First-principles data

- bare AlN(10-10) surface, C atom (bonded to 3 H and Si; one of 3 alike) of intact adsorbed SiMe3Cl, coverage 1.08 per nm²: HSE06 ΔSCF on r2SCAN+rVV10 geometries (remark: not checked against measurements; at best metastable, as a reacted form is lower) core-level C 1s binding-energy shift (relative to C bonded to 3 H and Si in gaseous SiMe3Cl) -0.43 eV